Calculated properties

PtNi3Al4 [Cmmm] by hybrid DFT (HSE06) → formation energy -0.82 eV per atom
GaY2Ag [Fm-3m] by hybrid DFT (HSE06) (remark: doubtful: it includes the strain energy of another functional's geometry) → formation energy -0.56 eV per atom
MgPt2Ga [I4/mmm] by hybrid DFT (HSE06) (remark: doubtful: it includes the strain energy of another functional's geometry) → formation energy -0.91 eV per atom
Hf2GeN [P63/mmc] by TM → formation energy -1.25 eV per atom
ZrCo2Zn [Fm-3m] by TM → formation energy -0.28 eV per atom
Ag2Zn2AlGaTe6 [P1] by PET-MAD-S 1.6 (machine-learned potential) → formation energy -0.45 eV per atom
PtRh3 [P4/mmm] by SCAN+rVV10 → formation energy -0.04 eV per atom
CsRb2KI4 [Cmmm] by DFT (PBEsol) → formation energy -1.65 eV per atom
GaAlBi2 [R3m] by DFT (r2SCAN) → formation energy -0.01 eV per atom
TaWMoSi6 [Fmm2] by vdW-DF-cx (remark: doubtful: it includes the strain energy of another functional's geometry) → formation energy -0.44 eV per atom
Al5InAs6 [P-31m] by DFT (PBEsol) → formation energy -0.19 eV per atom
HfCu3SeS3 [R3m] by DFT (r2SCAN) → formation energy -0.70 eV per atom